{"compound": "InAl7N8", "space_group": "Cm", "system": "Bi on In's site, an ordered alloy", "method": "r²SCAN", "nearest-neighbor Bi-N distance (charge state +2) [Å]": 2.10, "Bi dopant offset from the lattice site at q = +2 [Å]": 0.02, "nearest-neighbor Bi-N distance (charge state +1) [Å]": 2.16, "Bi dopant offset from the lattice site at q = +1 [Å]": 0.03, "nearest-neighbor Bi-N distance (charge state 0) [Å]": 2.20, "Bi dopant offset from the lattice site at q = 0 [Å]": 0.10}